{"compound": "Hf2GeS4Se2", "space_group": "Cm", "system": "-0.5% uniaxial strain along [010]", "method": "r2SCAN+D3(BJ)", "theoretical energy band gap [eV]": 0.55}
{"compound": "tetragonal MoRuAu", "space_group": "I4mm", "method": "HSE12s", "lowest optical phonon frequency at Γ (imaginary shown as negative) [cm-1]": 127.2}
{"compound": "tetragonal RuCo4Al5", "space_group": "P4/mmm", "method": "PBEsol", "second-order elastic constant C33 [GPa]": 345.2, "second-order elastic constant C44 [GPa]": 143.4, "Poisson's ratio (Voigt–Reuss–Hill average)": 0.238, "longitudinal wave velocity of the polycrystalline aggregate [km/s]": 7.377, "vt (polycrystal) [km/s]": 4.328, "Debye temperature ΘD from the average sound velocity [K]": 629.6}
{"compound": "tetragonal AgZn2InO4", "space_group": "I-42m", "method": "SevenNet-0+D3(BJ) (machine-learned potential)", "remark": "without LO-TO splitting", "highest Γ-point phonon frequency [cm-1]": 542}
{"compound": "monoclinic NaLiCoSnO4", "space_group": "P2/m", "method": "HSE06", "theoretical energy band gap [eV]": 2.90}
{"compound": "Y2Au2SO3", "space_group": "Pm", "method": "HSE06", "theoretical energy band gap [eV]": 3.11}
{"compound": "orthorhombic NH4At", "space_group": "Imm2", "system": "+1% biaxial strain in the (001) plane", "method": "PET-MAD-S 1.6 (machine-learned potential)", "mean atomic volume [Å³/atom]": 18.1}
{"compound": "tetragonal SnZn4Se5", "space_group": "I-4", "method": "HSE06", "mean atomic volume [Å³/atom]": 25.6}
{"compound": "tetragonal YCuBC", "space_group": "P4/nmm", "method": "HSE06", "DOS near EF (about ±0.2 eV) [states/eV per atom]": 0.211, "modulus of rigidity (Hill average) [GPa]": 83.11, "VRH Young's modulus [GPa]": 206.9, "second-order elastic constant C11 [GPa]": 244.9, "second-order elastic constant C12 [GPa]": 89.28, "second-order elastic constant C13 [GPa]": 75.68}
{"compound": "tetragonal CaMo2O4", "space_group": "I41/amd", "system": "+3.6% uniaxial strain along [100], other dimensions held", "method": "r2SCAN", "magnetization M [μB/atom]": 0.00}
{"compound": "orthorhombic AgHg2InSe2S2", "space_group": "Fmm2", "method": "r2SCAN+SOC", "heat of formation [eV per atom]": -0.41}
{"compound": "monoclinic LiAg2NbSe2S2", "space_group": "P2", "method": "PBEsol", "vt (polycrystal) [km/s]": 1.542, "Debye temperature ΘD from the average sound velocity [K]": 170.2}
{"compound": "tetragonal Al4NP2As", "space_group": "P-4m2", "method": "r2SCAN", "remark": "doubtful", "orientationally averaged effective hole mass (harmonic average) [m0]": 0.353}
{"compound": "Ba2TiMnO6", "space_group": "Fm-3m", "method": "r2SCAN", "remark": "not the ground state", "highest spin moment of any atom [Bohr magnetons]": 2.615}
{"compound": "tetragonal Sc4Ti2MgZnN2", "space_group": "I4/mmm", "method": "PBEsol", "mean atomic volume [Å³/atom]": 16.0}
{"compound": "Ga3PAsBi", "space_group": "Imm2", "method": "HSE06", "theoretical energy band gap [eV]": 0.29}
{"compound": "rhombohedral Li2MgZnN2", "space_group": "R3m", "system": "+3% shear strain between [11-20] and [1-100]", "method": "r2SCAN", "lowest optical phonon frequency at Γ (imaginary shown as negative) [cm-1]": 199.3, "average high-frequency dielectric constant": 5.320, "zero-frequency electronic refractive index (directional average)": 2.307}
{"compound": "cubic ordered Mg0.75Zn0.25O", "space_group": "P-43m", "method": "HSE06@PBE", "theoretical energy band gap [eV]": 4.46}
{"compound": "Hf2InN", "space_group": "R3m", "method": "r2SCAN", "bulk resistivity at room temperature [μΩ cm]": 24.2}
{"compound": "rhombohedral CsClF6", "space_group": "R-3m", "method": "PBEsol", "static dielectric constant ε0": 7.5}
{"compound": "rhombohedral Ba3SrO3", "space_group": "R3m", "method": "r2SCAN", "heat of formation [eV per atom]": -2.28}
{"compound": "rock salt InTe", "system": "-1.2% biaxial strain in the (111) plane", "method": "r2SCAN", "lowest optical phonon frequency at Γ (imaginary shown as negative) [cm-1]": 83.20}
{"compound": "hexagonal Al3PAs2", "space_group": "P63mc", "method": "PET-MAD-S 1.6 (machine-learned potential)", "lowest optical phonon frequency at Γ (imaginary shown as negative) [cm-1]": 47.44, "lattice thermal conductivity (κxx + κyy + κzz)/3 at 300 K [W/(m·K)]": 58.03, "κL perpendicular to c at 300 K [W/(m·K)]": 66.31, "κph ∥ c at 300 K [W/(m·K)]": 41.49, "lattice thermal conductivity (κxx + κyy + κzz)/3 at 300 K with one isotope per element [W/(m·K)]": 58.03}
{"compound": "monoclinic VSeBr", "space_group": "P21/m", "system": "at 4 GPa", "method": "HSE06+D3", "mean atomic volume [Å³/atom]": 20.9}